Calculated properties

formula	symmetry	functional	result
Ca₃AgAl₅	#164	DFT (r2SCAN)	ω_log (r2SCAN) 22.1 meV; London magnetic penetration depth of the defect-free crystal from r2SCAN 48 nm; clean-limit coherence length (r2SCAN) 3682 nm; λ⟨ω²⟩ (r2SCAN) 221 meV²
HfZnAl	#74	DFT (r2SCAN)	ω_log (r2SCAN) 16.9 meV; λ⟨ω²⟩ (r2SCAN) 122 meV²
YPdIn	P-62m	DFT (r2SCAN)	ω_log (r2SCAN) 11.3 meV; London magnetic penetration depth of the defect-free crystal from r2SCAN 69 nm; intrinsic coherence length ξ0 70 nm; Fermi-surface variation of the superconducting energy gap Δ calculated with r2SCAN 39 %; λ⟨ω²⟩ (r2SCAN) 133 meV²
C15 LaRh₂	-	DFT (r2SCAN)	ω_log (r2SCAN) 11.9 meV; λ⟨ω²⟩ 61 meV²